First-principles data

Formula, System, Method, Remark, Result
N-bound WCl₄ fragment from the reaction of WCl₅ with surface N-H (byproduct HCl) on amorphous Si₃N₄ having 4.3 NH₂ and 4.3 NH per nm², "reaction WCl4* + H2 → WHCl3* + HCl, surface cell area 1.16 nm², p = 10 Pa", transition-state theory on HSE06-D3(BJ)//r²SCAN+rVV10, not checked against measurements; its edge-sharing tetrahedra may be unusually reactive; one patch of a glass that a learned potential made; the slab has a lower form, activation energy for reaction out of the adsorbed state from the Arrhenius equation at 250 °C 1.21 eV; base-10 logarithm of the unimolecular rate constant from the adsorbed state in s⁻¹ at 250 °C -1.2; log10 of the back-reaction rate constant in s⁻¹ at 250 °C 7.2; Arrhenius activation energy for product desorption into the gas phase at 250 °C 0.43 eV; common logarithm of k_des in s⁻¹ for the volatile product at 250 °C 10.9; log10 of the reactive sticking coefficient at 250 °C -14.4
a-SiO₂ surface terminated by 4.1 Si-CH₃ nm⁻², "reaction HfCp(NMe2)3 → Hf(C5H5)(NMe2)2* + NMe2* (opening one of the surface's Si-O bonds; HfCp(NMe2)3 = (cyclopentadienyl)tris(dimethylamido)hafnium), surface cell area 1.45 nm², p = 10 Pa", transition-state theory on rev-vdW-DF2//r²SCAN+rVV10, this method missed its lab check on sticking probabilities; an unconfirmed saddle; may include the release of crowding strain; one patch of a glass that a learned potential made; the slab may have a lower form; with estimated vibrations, "activation energy for reaction out of the adsorbed state from the Arrhenius equation at 250 °C 1.22 eV; base-10 logarithm of the unimolecular rate constant from the adsorbed state in s⁻¹ at 250 °C 0.3; log10 of the back-reaction rate constant in s⁻¹ at 250 °C 6.3; base-10 logarithm of the per-site forward rate in s⁻¹ at 250 °C, assuming no reverse reaction -8.6"
bare (0001) face of ruthenium, "reaction HfCl4 → HfCl3* + Cl* at a full inhibitor layer of butanoic acid (bound by nPrCOOH → C4H7O2* + ½ H2; 6.3 per nm²), surface cell area 1.57 nm², p = 10 Pa", transition-state theory on optB88-vdW//r²SCAN+rVV10, "not checked against measurements; from a constrained structure, not a true saddle; the inhibitors move aside, over an unknown barrier; with estimated vibrations", activation energy for reaction out of the adsorbed state from the Arrhenius equation at 250 °C 3.33 eV; base-10 logarithm of the unimolecular rate constant from the adsorbed state in s⁻¹ at 250 °C -20.1; log10 of the reactive sticking coefficient at 250 °C -33.3
clean TiN(100), "reaction [CH3O]* + Ru(tmm)(CO)3 → [CH3O]Ru(tmm)(CO)2* + CO (Ru(tmm)(CO)3 = tricarbonyl(trimethylenemethane)ruthenium) at a full inhibitor layer of trimethoxy(propyl)silane (bound by Si(nPr)(OMe)3 → SiC5H13O2* + CH3O*; 1.7 per nm²), less one molecule per cell,, surface cell area 1.78 nm², p = 10 Pa", transition-state theory on rev-vdW-DF2//r²SCAN+rVV10, "not checked against measurements; a spectator ligand has slipped on or left its metal; from a constrained structure, not a true saddle; with estimated vibrations", activation energy for reaction out of the adsorbed state from the Arrhenius equation at 250 °C 1.88 eV; base-10 logarithm of the unimolecular rate constant from the adsorbed state in s⁻¹ at 250 °C -5.0; log10 of the back-reaction rate constant in s⁻¹ at 250 °C 9.6; log10 of the reactive sticking coefficient at 250 °C -13.0
amorphous Al₂O₃ with 7.2 OH/nm², "reaction Mo(CO)6 → Mo(CO)5* + CO at a full inhibitor layer of bis(dimethylamino)dimethylsilane (bound by SiMe2(NMe2)2 + H* → SiC4H12N* + C2H7N; 1.8 per nm²), less one molecule per cell,, surface cell area 1.11 nm², p = 10 Pa", transition-state theory on ωB97M-V//r²SCAN+rVV10, not checked against measurements; an unconfirmed saddle; one patch of a glass that a learned potential made; the slab has a lower form; with estimated vibrations, activation energy for reaction out of the adsorbed state from the Arrhenius equation at 250 °C 1.14 eV; base-10 logarithm of the unimolecular rate constant from the adsorbed state in s⁻¹ at 250 °C 1.1; log10 of the back-reaction rate constant in s⁻¹ at 250 °C 4.7; log10 of the reactive sticking coefficient at 250 °C -8.3
bare (110) face of tungsten, "reaction [C2H3O2]* + MoCl5 → Cl* + [C2H3O2]MoCl4* at a full inhibitor layer of acetic acid (bound by AcOH → C2H3O2* + ½ H2; 7.4 per nm²), surface cell area 1.48 nm², p = 10 Pa", transition-state theory on optB88-vdW//r²SCAN+rVV10, "not checked against measurements; each molecule is taken to wait as the bound ion; the adsorbed precursor is ionized, so this holds only at about one per cell; with estimated vibrations", "activation energy for reaction out of the adsorbed state from the Arrhenius equation at 400 °C 2.94 eV; base-10 logarithm of the unimolecular rate constant from the adsorbed state in s⁻¹ at 400 °C -10.6; base-10 logarithm of the per-site forward rate in s⁻¹ at 400 °C, assuming no reverse reaction -11.9"
bare Pt(111), "reaction [C4H9S]* + MoO2Cl2 → Cl* + [C4H9S]MoO2Cl at a full inhibitor layer of butanethiol (bound by BuSH → C4H9S* + ½ H2; 5.4 per nm²), less one molecule per cell,, 1.67 nm² cell, gas at 10 Pa", transition-state theory on rev-vdW-DF2//r²SCAN+rVV10, "not checked against measurements; from a constrained structure, not a true saddle; the adsorbed precursor is ionized, so this holds only at about one per cell; the products lie above the transition state; the top may be a constrained point on the way into the layer; with estimated vibrations", activation energy for reaction out of the adsorbed state from the Arrhenius equation at 400 °C 1.00 eV; base-10 logarithm of the unimolecular rate constant from the adsorbed state in s⁻¹ at 400 °C 4.7
bare (0001) face of cobalt, "reaction HfCl4 → HfCl3* + Cl* at a full inhibitor layer of 3-hexyne (bound by hexyne → C6H9* + ½ H2; 3.4 per nm²), less one molecule per cell,, surface cell area 1.47 nm², p = 10 Pa", transition-state theory on rev-vdW-DF2//r²SCAN+rVV10, "not checked against measurements; from a constrained structure, not a true saddle; the top may be a constrained point on the way into the layer; with estimated vibrations", "activation energy for reaction out of the adsorbed state from the Arrhenius equation at 250 °C 0.24 eV; base-10 logarithm of the unimolecular rate constant from the adsorbed state in s⁻¹ at 250 °C 11.2; log10 of the back-reaction rate constant in s⁻¹ at 250 °C 10.5; base-10 logarithm of the per-site forward rate in s⁻¹ at 250 °C, assuming no reverse reaction 3.1"
amorphous HfO₂ with 6.7 OH/nm², "reaction [C2H5O]* + MoO2Cl2 → Cl* + [C2H5O]MoO2Cl at a full inhibitor layer of ethanol (bound by EtOH + OH* → C2H5O* + H2O; 5.9 per nm²), surface cell area 1.19 nm², p = 10 Pa", transition-state theory on rev-vdW-DF2//r²SCAN+rVV10, "not checked against measurements; from a constrained structure, not a true saddle; one patch of a glass that a learned potential made; the constraint may raise the top; with estimated vibrations", activation energy for reaction out of the adsorbed state from the Arrhenius equation at 400 °C 0.49 eV; base-10 logarithm of the unimolecular rate constant from the adsorbed state in s⁻¹ at 400 °C 8.0; log10 of the reactive sticking coefficient at 400 °C -6.0
bare (111) face of copper, "reaction SiMe3(OMe) → C4H11OSi* + H* (by C-H scission; SiMe3(OMe) = methoxytrimethylsilane), surface cell area 0.88 nm², p = 10 Pa", transition-state theory on rev-vdW-DF2//r²SCAN+rVV10, this method missed its lab check on sticking probabilities, activation energy for reaction out of the adsorbed state from the Arrhenius equation at 250 °C 1.16 eV; base-10 logarithm of the unimolecular rate constant from the adsorbed state in s⁻¹ at 250 °C 1.0; log10 of the back-reaction rate constant in s⁻¹ at 250 °C 6.7; log10 of the reactive sticking coefficient at 250 °C -12.5
amorphous TiO₂ with 4.1 OH/nm², "reaction [C5H7O2]* + Ru(tmm)(CO)3 → [C5H7O2]Ru(tmm)(CO)2* + CO (Ru(tmm)(CO)3 = tricarbonyl(trimethylenemethane)ruthenium) at a full inhibitor layer of acetylacetone (enol) (bound by Hacac + OH* → C5H7O2* + H2O; 2.0 per nm²), surface cell area 1.46 nm², p = 10 Pa", transition-state theory on r²SCAN+rVV10, not checked against measurements; one patch of a glass that a learned potential made; with estimated vibrations, "activation energy for reaction out of the adsorbed state from the Arrhenius equation at 250 °C 1.86 eV; log₁₀ of the Arrhenius prefactor for the surface reaction starting from the adsorbed state, in s⁻¹, at 250 °C 12.7; base-10 logarithm of the unimolecular rate constant from the adsorbed state in s⁻¹ at 250 °C -5.2; log10 of the back-reaction rate constant in s⁻¹ at 250 °C 9.4; Arrhenius activation energy for product desorption into the gas phase at 250 °C 0.19 eV; log10(ν_des / s⁻¹) of the gaseous product at 250 °C 12.6"
amorphous Ta2O5 with 4.7 OH per nm², "reaction Ru(tmm)(CO)3 → Ru(tmm)(CO)2* + CO (Ru(tmm)(CO)3 = tricarbonyl(trimethylenemethane)ruthenium) at a full inhibitor layer of trimethoxy(propyl)silane (bound by Si(nPr)(OMe)3 + H* → SiC5H13O2* + CH4O; 1.6 per nm²), 1.27 nm² cell, gas at 10 Pa", transition-state theory on r²SCAN+rVV10, not checked against measurements; an unconfirmed saddle; one patch of a glass that a learned potential made; the slab has a lower form; with estimated vibrations, "activation energy for reaction out of the adsorbed state from the Arrhenius equation at 250 °C 1.68 eV; log₁₀ of the Arrhenius prefactor for the surface reaction starting from the adsorbed state, in s⁻¹, at 250 °C 12.8; base-10 logarithm of the unimolecular rate constant from the adsorbed state in s⁻¹ at 250 °C -3.4; log10 of the back-reaction rate constant in s⁻¹ at 250 °C 7.7; log10 of the reactive sticking coefficient at 250 °C -15.3"
Ru(0001) surface covered by disordered RuO₂ with 3.8 OH/nm² (Ru native-oxide model), "reaction Ru(EtCp)2 → C14H17Ru* + H* (by C-H scission; Ru(EtCp)2 = bis(ethylcyclopentadienyl)ruthenium) at a full inhibitor layer of (dimethylamino)trimethylsilane (bound by SiMe3(NMe2) + H* → SiC3H9* + C2H7N; 2.5 per nm²), surface cell area 1.57 nm², p = 10 Pa", transition-state theory on optB88-vdW//r²SCAN+rVV10, "not checked against measurements; from a constrained structure, not a true saddle; its electronic state is in doubt; one patch of a glass that a learned potential made; with estimated vibrations", "activation energy for reaction out of the adsorbed state from the Arrhenius equation at 250 °C 2.75 eV; base-10 logarithm of the unimolecular rate constant from the adsorbed state in s⁻¹ at 250 °C -13.9; base-10 logarithm of the per-site forward rate in s⁻¹ at 250 °C, assuming no reverse reaction -20.0"
"Si(100)-(2×1) with two Cl per dimer, one on each dimer atom", "reaction Cl* + GeH4 → H* + GeH3Cl, surface cell area 1.18 nm², p = 10 Pa", transition-state theory on ωB97M-V//r²SCAN+rVV10, r2SCAN+rVV10 missed its lab check on sticking probabilities, activation energy for reaction out of the adsorbed state from the Arrhenius equation at 250 °C 1.67 eV; base-10 logarithm of the unimolecular rate constant from the adsorbed state in s⁻¹ at 250 °C -5.2; log10 of the back-reaction rate constant in s⁻¹ at 250 °C -0.8; log10 of the reactive sticking coefficient at 250 °C -18.0
wurtzite CoO(0001) with 5.7 bridging OH per nm² (a model of native cobalt oxide), "reaction O-H* + Hf(NMe2)4 → O-Hf(NMe2)3* + HNMe2 (Hf(NMe2)4 = tetrakis(dimethylamido)hafnium) at a full inhibitor layer of butanethiol (bound by BuSH + OH* → C4H9S* + H2O; 5.7 per nm²), less one molecule per cell,, surface cell area 1.40 nm², p = 10 Pa", transition-state theory on HSE06-D3(BJ)//r²SCAN+rVV10, "not checked against measurements; from a constrained structure, not a true saddle; with estimated vibrations", activation energy for reaction out of the adsorbed state from the Arrhenius equation at 250 °C 3.74 eV; base-10 logarithm of the unimolecular rate constant from the adsorbed state in s⁻¹ at 250 °C -26.2; log10 of the reactive sticking coefficient at 250 °C -40.8
bare (110) face of molybdenum, "reaction [CH3O3S]* + MoCl5 → Cl* + [CH3O3S]MoCl4* at a full inhibitor layer of methanesulfonic acid (bound by MeSO3H → CH3SO3* + ½ H2; 5.9 per nm²), less one molecule per cell,, surface cell area 1.54 nm², p = 10 Pa", transition-state theory on r²SCAN+rVV10, "not checked against measurements; each molecule is taken to wait as the bound ion; from a constrained structure, not a true saddle; the adsorbed precursor is ionized, so this holds only at about one per cell; the reference layer relaxed to a lower form; the top may be a constrained point on the way into the layer; with estimated vibrations", "activation energy for reaction out of the adsorbed state from the Arrhenius equation at 400 °C 1.86 eV; log₁₀ of the Arrhenius prefactor for the surface reaction starting from the adsorbed state, in s⁻¹, at 400 °C 12.0; base-10 logarithm of the unimolecular rate constant from the adsorbed state in s⁻¹ at 400 °C -1.9; base-10 logarithm of the per-site forward rate in s⁻¹ at 400 °C, assuming no reverse reaction -1.9"